DFT results

| compound | system | method | remark | middle-anion height above the mean metal plane at s = 2.27 Å [Å] |
|---|---|---|---|---|
| monolayer Ga2SSe2 in the α-In2Se3 structure with atomic sequence Se–Ga–S–Ga–Se from bottom to top | uniform P reversal with clamped lattice, initial state with the 4-coordinated metal below and the 6-coordinated metal above, s the all-atom path length | r2SCAN+rVV10 | not checked against measurements | 0.00 |